First-principles data

r2SCAN+rVV10 gives Sb2Te3 (R-3m) (tetradymite structure, in tension along [2-1-10], other stresses relaxed) (remark: past the first instability in r2SCAN+rVV10) a gap between the layers (at 27.5% tensile strain) of 2.287 Å.